Relaxed structures from a DFT study of these cases:
- C on Si's site with added H near the interface of SiO2 on Si0.75Ge0.25(001) strained to Si
- C on Si's site near the interface of SiO2 on Si0.75Ge0.25(001) strained to Si

They can include metastable forms and reference structures, such as a clean host or a free molecule. Learned potentials proposed many of the starting structures, and made any amorphous part.

A periodic cell (CGe20H7O69Si112, charge -1), relaxed in r2SCAN:
209
Lattice="10.8886 0 0 0 10.8886 0 0.5327 0.1803 30.2467" pbc="T T T"
O 2.83 8.196 0.157
O 8.336 2.713 0.257
Si 4.429 4.113 0.641
Si 1.675 7.099 0.609
Si 3.95 9.319 0.64
Si 1.303 1.277 0.712
Si 7.261 1.565 0.772
Si 7.478 7.378 0.775
Si 9.166 9.105 0.764
Si 9.455 3.777 0.852
Si 2.835 5.411 1.851
Si 5.6 8.204 1.95
Si 2.841 0.037 1.984
Si 8.344 5.525 1.989
Si 0.117 8.199 1.985
Si 5.699 2.769 2.068
Si 8.306 10.851 2.105
Si 0.061 2.597 2.183
Si 4.231 1.403 3.342
Si 1.521 4.064 3.323
Si 4.224 6.774 3.268
Si 7.018 4.15 3.413
Si 9.722 6.806 3.403
Si 1.489 9.552 3.361
Si 6.868 9.552 3.42
Si 9.628 1.276 3.531
Si 2.893 2.762 4.727
Si 2.892 8.169 4.667
Si 8.314 8.195 4.73
Si 8.332 2.756 4.795
Ge 0.17 5.402 4.78
Ge 5.554 5.45 4.758
Ge 5.529 10.912 4.808
Ge 0.14 10.822 4.855
Ge 1.534 1.396 6.166
Ge 6.954 1.414 6.195
Si 9.687 4.05 6.2
Si 4.212 4.082 6.172
Ge 1.567 6.831 6.152
Ge 6.961 6.845 6.163
Si 4.173 9.497 6.156
Si 9.626 9.488 6.214
Si 8.33 5.435 7.529
Si 0.133 8.151 7.541
Si 2.858 10.871 7.542
Si 0.145 2.712 7.592
Si 5.574 2.765 7.566
Si 2.905 5.448 7.572
Si 5.559 8.195 7.553
Si 8.315 10.903 7.581
Si 4.206 1.379 8.871
Si 1.535 4.07 8.91
Si 6.983 4.096 8.912
Si 9.676 6.789 8.897
Si 1.489 9.51 8.899
Si 6.938 9.538 8.912
Si 9.656 1.374 8.985
Si 4.239 6.83 8.959
Si 8.316 8.16 10.233
Si 2.91 2.736 10.273
Si 8.333 2.809 10.345
Ge 11.027 5.402 10.291
Ge 5.648 5.453 10.337
Si 2.845 8.197 10.299
Ge 11.001 10.81 10.346
Ge 5.54 10.916 10.276
Ge 1.547 1.363 11.666
Ge 6.908 1.44 11.686
Si 4.26 4.069 11.684
Ge 1.499 6.801 11.718
Si 9.613 9.395 11.723
Si 4.178 9.56 11.679
Si 9.661 4.161 11.797
Ge 7.063 6.843 11.776
Si 11.056 2.724 13.016
Si 2.953 5.437 13.043
Si 5.582 8.255 12.995
Si 8.218 10.831 12.951
Si 2.842 10.874 13.114
Si 5.584 2.812 13.16
Si 10.842 7.921 13.17
Si 8.524 5.663 13.33
Si 9.623 1.28 14.196
Si 1.397 9.386 14.317
Si 1.55 4.09 14.353
C 9.786 6.805 14.358
Si 4.301 6.883 14.371
Si 6.927 9.534 14.405
Si 4.164 1.429 14.527
Si 7.036 4.186 14.519
H 7.411 6.886 14.718
Si 8.394 7.899 15.429
Ge 10.998 5.587 15.538
Si 10.867 10.725 15.55
Si 8.375 2.615 15.657
Si 2.841 8.168 15.696
Ge 5.567 10.911 15.844
Si 2.99 2.977 15.903
Ge 5.767 5.736 15.882
O 0.968 0.89 16.323
Si 10.055 3.758 16.797
Si 9.367 9.536 16.882
Si 1.771 6.57 17.022
Si 7.306 1.079 17.078
Si 4.181 4.571 17.055
Si 4.014 9.595 17.097
Si 0.73 2.099 17.372
O 2.274 2.622 17.4
O 8.278 10.68 17.434
Ge 7.015 7.192 17.468
O 2.924 5.528 17.564
H 3.078 10.518 17.804
H 9.615 4.161 18.143
O 4.987 3.88 18.308
O 9.912 8.841 18.279
O 6.849 1.934 18.41
O 1.054 7.134 18.372
Si 5.416 8.543 18.613
O 11.03 1.41 18.719
Si 6.314 3.33 19.052
O 7.519 4.421 19.128
Si 10.579 7.606 19.089
O 9.569 6.341 19.221
Si 7.967 5.986 19.352
O 5.964 9.847 19.491
O 4.771 7.536 19.765
Si 10.83 1.308 20.308
O 5.834 3.038 20.56
O 11.006 8.154 20.557
O 9.254 1.244 20.732
O 0.612 10.806 20.833
O 0.626 2.618 20.93
O 4.579 0.765 21.01
O 7.712 6.283 20.955
Si 5.61 10.41 20.967
O 3.233 2.989 21.204
Si 4.68 2.329 21.426
Si 4.564 7.668 21.365
Si 10.872 9.46 21.489
O 1.562 4.977 21.64
O 6.975 10.952 21.632
O 3.033 7.268 21.706
Si 8.548 0.272 21.831
Si 1.765 3.357 21.787
O 4.921 9.194 21.8
O 9.29 9.723 21.76
O 5.509 6.677 22.222
Si 7.005 6.096 22.393
Si 2.306 6.094 22.54
O 6.966 4.538 22.861
O 0.725 9.2 22.899
O 5.167 2.529 22.965
O 8.764 0.913 23.297
O 1.545 2.828 23.299
O 3.436 5.264 23.353
O 1.31 6.748 23.628
O 7.726 6.944 23.582
Si 6.173 3.481 23.803
H 2.001 3.253 24.032
Si 0.642 8.138 24.109
O 10.007 7.83 24.487
O 7.18 2.534 24.641
Si 8.083 1.195 24.725
O 5.315 4.338 24.881
Si 3.908 5.119 24.878
Si 8.589 7.232 24.916
O 7.179 10.793 25.16
O 1.384 8.737 25.4
O 2.736 4.213 25.552
O 4.054 6.571 25.558
O 8.781 5.833 25.731
O 9.297 1.459 25.762
O 7.918 8.344 25.9
O 5.409 8.847 25.978
H 2.861 10.648 26.135
Si 6.868 9.552 26.162
O 0.749 2.696 26.407
Si 2.13 9.476 26.626
Si 4.511 7.668 26.657
Si 10.139 2.251 26.883
Si 2.028 3.576 26.856
O 9.35 3.633 27.226
Si 8.977 5.217 27.216
O 3.19 8.394 27.254
O 3.117 2.632 27.585
O 5.29 4.168 27.649
O 1.042 9.968 27.725
O 6.931 10.184 27.661
O 1.624 4.798 27.823
O 5.357 6.851 27.785
O 10.181 6.049 27.944
O 5.378 1.457 27.966
O 7.59 5.412 28.016
O 10.327 1.206 28.115
Si 4.576 2.832 28.251
Si 6.013 5.467 28.327
Si 6.16 0.244 28.725
Si 0.581 5.547 28.801
Si 11.023 10.783 28.789
O 9.932 9.764 29.431
O 1.386 6.748 29.522
O 5.104 10.211 29.541
H 7.736 7.319 29.585
O 7.226 0.952 29.704
O 4.445 3.124 29.84
O 10.921 4.466 29.859
O 5.789 5.367 29.935
H 2.374 2.43 30.006
O 1.016 0.355 30.057

A periodic cell (CGe20H7O69Si112, charge -1), relaxed in r2SCAN:
209
Lattice="10.8886 0 0 0 10.8886 0 0.5327 0.1803 30.2467" pbc="T T T"
O 2.826 8.188 0.163
O 8.335 2.702 0.262
Si 4.422 4.108 0.64
Si 1.67 7.091 0.614
Si 3.947 9.31 0.643
Si 1.296 1.272 0.717
Si 7.258 1.556 0.777
Si 7.471 7.37 0.776
Si 9.159 9.098 0.762
Si 9.451 3.77 0.855
Si 2.83 5.404 1.857
Si 2.835 0.029 1.985
Si 8.336 5.517 1.99
Si 0.108 8.191 1.986
Si 5.594 8.195 1.954
Si 5.691 2.761 2.067
Si 8.301 10.841 2.109
Si 0.058 2.594 2.188
Si 4.224 1.393 3.343
Si 1.517 4.057 3.33
Si 4.218 6.766 3.272
Si 7.01 4.141 3.414
Si 9.713 6.796 3.405
Si 1.481 9.543 3.362
Si 6.864 9.54 3.425
Si 9.623 1.267 3.533
Si 2.886 2.749 4.732
Si 2.883 8.159 4.67
Si 8.305 8.18 4.738
Si 8.323 2.745 4.795
Ge 0.16 5.393 4.782
Ge 5.545 5.439 4.761
Ge 5.52 10.899 4.809
Ge 0.132 10.811 4.858
Ge 1.527 1.382 6.172
Ge 6.945 1.401 6.195
Si 9.677 4.039 6.202
Si 4.206 4.069 6.176
Ge 1.557 6.819 6.152
Ge 6.95 6.83 6.173
Si 4.164 9.486 6.159
Si 9.619 9.474 6.218
Si 8.319 5.416 7.537
Si 11.015 8.138 7.544
Si 0.135 2.701 7.593
Si 5.564 2.748 7.569
Si 2.894 5.435 7.572
Si 5.544 8.182 7.561
Si 2.852 10.857 7.551
Si 8.303 10.887 7.581
Si 4.196 1.368 8.881
Si 1.528 4.056 8.912
Si 6.974 4.068 8.921
Si 9.664 6.779 8.898
Si 1.487 9.49 8.906
Si 6.92 9.531 8.917
Si 9.65 1.353 8.981
Si 4.221 6.814 8.965
Si 8.302 8.152 10.231
Si 2.898 2.723 10.283
Ge 5.629 5.428 10.331
Ge 11.021 5.394 10.286
Si 2.835 8.18 10.32
Ge 11 10.797 10.342
Ge 5.526 10.908 10.294
Si 8.317 2.761 10.351
Ge 1.54 1.344 11.677
Ge 6.906 1.4 11.73
Si 4.245 4.057 11.695
Ge 1.471 6.791 11.738
Si 9.598 9.398 11.711
Si 4.174 9.544 11.7
Si 9.67 4.111 11.765
Ge 7.04 6.823 11.753
Si 11.05 2.699 13.034
Si 5.602 8.245 13.007
Si 8.206 10.768 13.004
Si 2.932 5.422 13.054
Si 2.827 10.854 13.135
Si 5.579 2.807 13.174
Si 8.535 5.613 13.24
Si 10.776 7.917 13.165
Si 9.594 1.272 14.223
C 9.686 6.771 14.317
Si 1.341 9.378 14.335
Si 1.541 4.074 14.368
Si 4.281 6.895 14.355
Si 4.206 1.377 14.549
Si 7.044 4.215 14.508
Si 7.056 9.332 14.479
Ge 10.958 5.589 15.558
Si 10.872 10.77 15.603
Si 8.374 2.652 15.679
Si 2.82 8.181 15.685
Si 8.74 7.842 15.815
Ge 5.652 10.826 15.828
Si 3.026 2.967 15.911
Ge 5.776 5.783 15.861
O 1.023 0.959 16.275
H 9.692 7.014 16.746
Si 10.072 3.762 16.838
Si 4.183 4.614 17.041
Si 1.742 6.595 17.011
Si 7.285 1.136 17.103
Si 3.997 9.621 17.072
Si 9.416 9.695 17.075
Si 0.774 2.117 17.383
O 2.315 2.647 17.422
O 2.917 5.562 17.531
Ge 7.023 7.231 17.456
O 8.319 10.834 17.578
H 3.086 10.58 17.76
H 9.633 4.173 18.183
O 4.977 4.001 18.336
O 6.764 2.004 18.397
O 1.047 7.184 18.364
O 9.977 9.016 18.475
Si 5.391 8.574 18.581
O 11.095 1.368 18.71
Si 6.292 3.406 19.063
O 7.529 4.46 19.136
Si 10.604 7.667 19.136
O 9.564 6.423 19.265
Si 7.974 6.028 19.365
O 5.956 9.87 19.453
O 4.816 7.534 19.742
Si 10.865 1.292 20.3
O 5.82 3.105 20.572
O 11.083 8.136 20.624
O 9.285 1.223 20.71
O 0.633 2.626 20.905
Si 5.625 10.424 20.938
O 0.656 10.809 20.861
O 4.615 0.793 20.992
O 7.699 6.311 20.965
O 3.23 2.986 21.221
Si 4.577 7.677 21.341
Si 4.688 2.351 21.43
Si 10.919 9.463 21.525
O 1.567 4.986 21.624
O 7.006 10.927 21.595
O 3.046 7.268 21.671
Si 8.574 0.262 21.816
Si 1.757 3.366 21.78
O 4.918 9.211 21.762
O 9.332 9.721 21.779
O 5.506 6.698 22.227
Si 6.999 6.114 22.404
Si 2.318 6.103 22.52
O 6.965 4.555 22.869
O 5.181 2.531 22.968
O 0.755 9.231 22.951
O 8.754 0.928 23.277
O 1.51 2.847 23.291
O 3.443 5.27 23.341
O 1.333 6.758 23.615
O 7.715 6.957 23.597
Si 6.178 3.491 23.809
H 1.968 3.265 24.027
Si 0.656 8.132 24.126
O 10.017 7.807 24.474
O 7.188 2.545 24.646
Si 8.087 1.2 24.713
O 5.309 4.342 24.884
Si 3.904 5.126 24.87
Si 8.596 7.234 24.922
O 7.186 10.798 25.155
O 1.377 8.694 25.444
O 2.727 4.226 25.544
O 4.05 6.576 25.555
O 9.307 1.456 25.747
O 8.775 5.833 25.738
O 7.946 8.358 25.907
O 5.429 8.837 25.967
H 2.848 10.635 26.12
Si 6.881 9.555 26.158
O 0.754 2.692 26.401
Si 2.137 9.464 26.642
Si 4.527 7.666 26.653
Si 2.031 3.575 26.849
Si 10.145 2.245 26.874
O 9.355 3.625 27.221
Si 8.981 5.209 27.218
O 3.218 8.401 27.267
O 3.125 2.631 27.569
O 5.301 4.158 27.65
O 6.931 10.185 27.659
O 1.629 4.786 27.83
O 5.373 6.841 27.775
O 1.063 9.963 27.751
O 10.187 6.041 27.941
O 5.375 1.449 27.974
O 7.599 5.397 28.03
O 10.331 1.195 28.103
Si 4.576 2.828 28.249
Si 6.02 5.458 28.328
Si 6.159 0.237 28.729
Si 0.583 5.537 28.803
Si 11.02 10.776 28.794
O 9.924 9.755 29.428
O 1.387 6.739 29.525
O 5.107 10.199 29.544
H 7.727 7.313 29.587
O 7.226 0.943 29.709
O 4.432 3.124 29.836
O 10.916 4.46 29.862
O 5.784 5.363 29.936
H 2.366 2.415 30
O 0.99 0.354 30.077

A periodic cell (CGe20H7O69Si112, charge -1), relaxed in r2SCAN:
209
Lattice="10.8886 0 0 0 10.8886 0 0.5327 0.1803 30.2467" pbc="T T T"
O 2.831 8.193 0.169
O 8.336 2.706 0.267
Si 4.435 4.112 0.632
Si 1.677 7.093 0.62
Si 3.955 9.314 0.646
Si 1.306 1.28 0.718
Si 7.261 1.557 0.779
Si 7.479 7.377 0.783
Si 9.17 9.108 0.768
Si 9.456 3.773 0.858
Si 2.839 5.404 1.858
Si 2.84 0.033 1.991
Si 8.342 5.522 1.998
Si 0.115 8.195 1.996
Si 5.6 8.199 1.962
Si 5.695 2.765 2.07
Si 8.303 10.845 2.118
Si 0.057 2.59 2.194
Si 1.519 4.058 3.334
Si 4.221 6.768 3.28
Si 4.227 1.399 3.352
Si 7.013 4.146 3.422
Si 9.716 6.803 3.417
Si 1.486 9.548 3.372
Si 6.866 9.545 3.436
Si 9.624 1.272 3.546
Si 2.887 2.754 4.743
Si 2.886 8.162 4.681
Si 8.324 2.751 4.809
Ge 0.163 5.396 4.793
Ge 5.547 5.442 4.772
Si 8.305 8.187 4.754
Ge 5.522 10.905 4.821
Ge 0.135 10.815 4.87
Ge 1.526 1.389 6.188
Ge 6.945 1.407 6.211
Si 9.676 4.045 6.217
Si 4.205 4.075 6.19
Ge 1.558 6.825 6.167
Ge 6.946 6.835 6.189
Si 4.164 9.491 6.173
Si 9.621 9.482 6.235
Si 11.02 2.707 7.61
Si 5.564 2.755 7.585
Si 2.892 5.441 7.59
Si 8.316 5.423 7.555
Si 11.014 8.143 7.564
Si 5.538 8.187 7.582
Si 2.85 10.861 7.567
Si 8.305 10.896 7.601
Si 4.194 1.375 8.896
Si 1.522 4.064 8.93
Si 6.968 4.08 8.942
Si 9.661 6.784 8.918
Si 1.481 9.5 8.928
Si 6.923 9.533 8.933
Si 9.645 1.369 9.008
Si 4.21 6.822 8.994
Si 2.892 2.729 10.297
Ge 11.012 5.397 10.31
Si 8.3 8.156 10.256
Ge 5.53 10.912 10.303
Si 8.315 2.787 10.382
Ge 5.621 5.434 10.361
Si 2.811 8.182 10.354
Ge 10.995 10.81 10.368
Ge 1.534 1.361 11.7
Ge 6.894 1.421 11.741
Si 4.225 4.065 11.717
Si 9.594 9.403 11.738
Si 4.164 9.558 11.704
Si 9.671 4.135 11.817
Ge 1.439 6.788 11.787
Ge 7.05 6.821 11.786
Si 5.566 8.226 13.001
Si 8.228 10.816 13.01
Si 11.047 2.71 13.071
Si 2.904 5.414 13.093
Si 2.831 10.867 13.144
Si 5.564 2.816 13.186
Si 10.753 7.937 13.228
Si 8.519 5.619 13.321
Si 9.618 1.279 14.273
Si 1.364 9.381 14.342
Si 1.528 4.064 14.427
C 9.634 6.836 14.438
Si 4.267 6.886 14.373
Si 6.947 9.445 14.43
Si 7.028 4.185 14.54
Si 4.179 1.403 14.561
Ge 10.937 5.551 15.597
Si 8.494 8.026 15.596
Si 10.929 10.775 15.612
Si 8.387 2.647 15.701
Si 2.826 8.179 15.695
Ge 5.76 5.751 15.855
Ge 5.601 10.87 15.868
Si 3.007 2.957 15.952
O 1.078 0.932 16.309
Si 9.773 3.996 16.99
H 8.614 5.089 17.033
Si 1.752 6.588 17.011
Si 9.438 9.679 17.006
Si 7.298 1.123 17.102
Si 4.178 4.594 17.059
Si 3.998 9.597 17.099
Si 0.697 2.203 17.302
O 2.285 2.659 17.444
Ge 7.082 7.141 17.407
O 2.924 5.561 17.542
O 8.307 10.772 17.53
H 3.095 10.529 17.831
O 4.996 3.986 18.34
O 6.777 1.971 18.41
O 1.082 7.198 18.368
O 9.942 8.91 18.369
H 9.825 3.902 18.481
Si 5.467 8.56 18.546
O 11.008 1.431 18.646
Si 6.291 3.368 19.083
Si 10.623 7.642 19.126
O 7.518 4.418 19.218
O 9.622 6.37 19.226
Si 8.033 5.966 19.335
O 5.983 9.869 19.434
O 4.916 7.495 19.698
Si 10.821 1.332 20.232
O 5.791 3.047 20.574
O 11.06 8.165 20.599
O 9.249 1.255 20.689
O 0.616 10.837 20.782
O 0.609 2.641 20.875
O 7.761 6.315 20.934
Si 5.627 10.408 20.922
O 4.583 0.75 21.007
O 3.206 2.951 21.243
Si 4.628 7.636 21.291
Si 4.661 2.31 21.443
Si 10.9 9.505 21.485
O 1.571 4.989 21.593
O 3.091 7.231 21.592
O 6.988 10.947 21.591
O 4.951 9.168 21.728
O 9.313 9.747 21.747
Si 8.557 0.29 21.798
Si 1.728 3.365 21.763
O 5.545 6.657 22.189
Si 7.046 6.09 22.365
Si 2.334 6.108 22.473
O 6.992 4.529 22.832
O 0.743 9.28 22.908
O 5.174 2.516 22.974
O 8.751 0.939 23.265
O 1.45 2.876 23.28
O 3.437 5.277 23.324
O 1.355 6.81 23.544
O 7.751 6.932 23.568
Si 6.186 3.489 23.786
H 1.927 3.285 24.009
Si 0.669 8.17 24.076
O 10.038 7.824 24.449
O 7.188 2.55 24.642
Si 8.093 1.211 24.705
Si 3.913 5.136 24.847
O 5.324 4.363 24.85
Si 8.62 7.237 24.895
O 7.197 10.807 25.156
O 1.401 8.731 25.392
O 2.744 4.236 25.541
O 4.061 6.587 25.531
O 9.319 1.471 25.732
O 8.811 5.846 25.726
O 7.951 8.358 25.873
O 5.436 8.845 25.966
Si 6.892 9.557 26.149
H 2.859 10.656 26.132
O 0.767 2.704 26.396
Si 4.528 7.671 26.638
Si 2.14 9.475 26.619
Si 2.046 3.585 26.843
Si 10.155 2.255 26.862
O 9.364 3.636 27.215
Si 8.994 5.221 27.207
O 3.212 8.402 27.244
O 3.136 2.636 27.566
O 5.319 4.154 27.638
O 1.05 9.954 27.724
O 6.945 10.179 27.656
O 1.638 4.79 27.832
O 5.364 6.84 27.765
O 10.196 6.046 27.947
O 5.385 1.444 27.97
O 7.606 5.417 28.007
O 10.337 1.201 28.09
Si 4.591 2.826 28.241
Si 6.027 5.462 28.313
Si 6.171 0.233 28.725
Si 0.591 5.539 28.806
Si 11.033 10.785 28.779
O 9.942 9.775 29.439
O 1.393 6.74 29.533
O 5.119 10.198 29.546
H 7.733 7.317 29.594
O 7.233 0.942 29.71
O 4.452 3.125 29.829
O 10.924 4.462 29.867
O 5.794 5.365 29.924
O 1.032 0.371 30.039
H 2.387 2.451 30.035

A periodic cell (CGe20H7O69Si112, net moment 1 μB), relaxed in r2SCAN:
209
Lattice="10.8886 0 0 0 10.8886 0 0.5327 0.1803 30.2467" pbc="T T T"
O 2.812 8.179 0.164
O 8.323 2.686 0.251
Si 4.405 4.101 0.631
Si 1.658 7.082 0.612
Si 3.935 9.302 0.634
Si 1.283 1.262 0.714
Si 9.141 9.088 0.749
Si 7.244 1.545 0.768
Si 9.44 3.756 0.836
Si 7.45 7.361 0.759
Si 2.814 5.394 1.854
Si 5.577 8.182 1.945
Si 2.821 0.018 1.977
Si 8.312 5.5 1.961
Si 0.088 8.18 1.978
Si 5.673 2.748 2.056
Si 8.283 10.828 2.103
Si 0.04 2.584 2.181
Si 4.206 1.381 3.333
Si 1.494 4.046 3.323
Si 4.2 6.756 3.267
Si 6.992 4.13 3.4
Si 9.683 6.774 3.38
Si 1.464 9.534 3.353
Si 6.843 9.526 3.416
Si 9.606 1.255 3.526
Si 2.861 2.732 4.719
Si 2.861 8.149 4.663
Si 8.278 8.151 4.718
Si 8.299 2.731 4.785
Ge 0.121 5.377 4.766
Ge 5.524 5.422 4.75
Ge 5.494 10.882 4.796
Ge 0.113 10.797 4.851
Ge 1.513 6.81 6.127
Ge 1.504 1.371 6.17
Ge 6.919 1.38 6.177
Si 9.649 4.023 6.197
Si 4.175 4.054 6.159
Ge 6.919 6.815 6.167
Si 9.6 9.437 6.188
Si 4.14 9.476 6.158
Si 5.531 2.727 7.547
Si 2.834 5.416 7.533
Si 8.291 5.405 7.531
Si 10.995 8.129 7.544
Si 8.273 10.833 7.533
Si 10.991 2.682 7.591
Si 5.509 8.161 7.562
Si 2.825 10.844 7.552
Si 9.618 1.275 8.925
Si 4.17 1.357 8.879
Si 1.491 4.052 8.909
Si 6.931 4.051 8.893
Si 4.126 6.803 8.928
Si 9.641 6.768 8.892
Si 1.462 9.486 8.923
Si 6.906 9.504 8.911
Si 8.301 8.143 10.241
Si 2.861 2.716 10.275
Si 8.271 2.667 10.253
Ge 5.518 5.402 10.254
Ge 10.994 5.4 10.297
Ge 5.505 10.88 10.276
Si 2.785 8.165 10.35
Ge 10.971 10.787 10.364
Si 9.645 3.97 11.628
Ge 6.915 6.809 11.635
Ge 1.516 1.357 11.696
Ge 6.862 1.393 11.71
Si 4.193 4.05 11.697
Si 4.162 9.54 11.706
Ge 1.407 6.795 11.807
Si 9.588 9.38 11.761
Si 8.114 5.184 12.834
Si 5.587 8.226 13.015
Si 8.219 10.82 12.985
Si 11.032 2.729 13.061
Si 2.914 5.438 13.074
Si 2.845 10.885 13.137
Si 5.491 2.75 13.168
Si 10.832 8.026 13.308
Si 9.604 1.284 14.246
H 9.208 6.399 14.19
Si 1.496 4.152 14.414
Si 4.283 6.889 14.38
Si 1.431 9.457 14.376
Si 6.992 9.457 14.441
Si 6.931 4.097 14.499
Si 4.152 1.399 14.579
C 9.875 7.096 14.754
Si 10.94 10.83 15.626
Si 8.393 2.678 15.684
Ge 11.045 5.683 15.737
Si 2.87 8.21 15.722
Si 8.571 8.182 15.741
Ge 5.814 5.768 15.842
Si 2.998 3.032 15.947
Ge 5.649 10.907 15.879
O 1.05 1.068 16.272
Si 10.053 3.819 16.883
Si 7.334 1.185 17.146
Si 4.227 4.642 17.076
Si 1.844 6.656 17.126
Si 4.058 9.623 17.112
Si 9.494 9.8 17.123
Si 0.771 2.183 17.42
Ge 7.111 7.194 17.426
O 2.302 2.74 17.471
O 3.026 5.635 17.625
O 8.379 10.901 17.64
H 3.14 10.547 17.84
H 9.587 4.139 18.241
O 5.03 4.004 18.342
O 6.817 2.032 18.443
O 1.153 7.27 18.466
O 10.032 9.012 18.462
Si 5.493 8.582 18.582
O 11.091 1.375 18.709
Si 6.334 3.433 19.102
O 7.564 4.496 19.156
O 9.648 6.448 19.23
Si 10.676 7.712 19.202
Si 8.061 6.042 19.381
O 6.035 9.89 19.441
O 4.938 7.525 19.726
Si 10.883 1.333 20.311
O 5.853 3.144 20.601
O 9.306 1.276 20.728
O 11.086 8.186 20.692
O 0.669 2.678 20.862
Si 5.666 10.454 20.923
O 0.674 10.854 20.881
O 4.651 0.821 20.961
O 7.782 6.338 20.968
O 3.26 3.005 21.224
Si 4.644 7.686 21.321
Si 4.716 2.371 21.442
O 1.608 5.025 21.593
O 3.11 7.278 21.619
Si 10.935 9.527 21.582
O 7.028 10.975 21.594
O 4.959 9.229 21.724
Si 8.59 0.322 21.838
Si 1.785 3.406 21.765
O 9.346 9.779 21.806
O 5.571 6.717 22.213
Si 7.06 6.127 22.41
Si 2.362 6.139 22.492
O 7.002 4.568 22.871
O 5.21 2.544 22.978
O 0.766 9.301 23.004
O 8.757 0.99 23.292
O 1.505 2.887 23.266
O 3.47 5.303 23.329
O 1.376 6.817 23.567
O 7.775 6.975 23.59
Si 6.2 3.516 23.821
H 1.955 3.29 24.017
Si 0.694 8.16 24.146
O 10.066 7.801 24.503
Si 8.085 1.222 24.736
O 7.193 2.573 24.679
O 5.324 4.378 24.876
Si 3.907 5.145 24.866
Si 8.631 7.246 24.936
O 7.184 10.81 25.144
O 2.73 4.228 25.52
O 1.428 8.692 25.464
O 4.032 6.588 25.566
O 8.776 5.842 25.748
O 9.304 1.449 25.772
O 7.972 8.381 25.897
O 5.446 8.826 25.947
Si 6.888 9.562 26.147
H 2.861 10.659 26.153
O 0.754 2.695 26.38
Si 4.539 7.672 26.657
Si 2.164 9.477 26.669
Si 2.03 3.58 26.828
Si 10.155 2.248 26.881
O 9.365 3.629 27.225
Si 8.98 5.209 27.225
O 3.252 8.424 27.294
O 3.119 2.635 27.55
O 5.297 4.154 27.645
O 6.923 10.186 27.649
O 1.621 4.79 27.808
O 5.388 6.839 27.77
O 1.07 9.956 27.766
O 5.361 1.445 27.972
O 7.599 5.383 28.039
O 10.18 6.045 27.953
O 10.354 1.204 28.113
Si 4.566 2.826 28.24
Si 6.019 5.451 28.327
Si 6.145 0.231 28.72
Si 0.58 5.529 28.796
Si 11.018 10.771 28.8
O 9.909 9.754 29.42
O 1.385 6.726 29.523
O 5.096 10.189 29.537
H 7.696 7.317 29.57
O 7.212 0.93 29.705
O 4.41 3.123 29.827
O 10.919 4.442 29.852
O 5.77 5.357 29.935
H 2.346 2.399 29.986
O 0.973 0.33 30.099
